Computed values

* NaNb2O4Br3 (space group Cmm2): HSE computed lowest direct bandgap 1.48 eV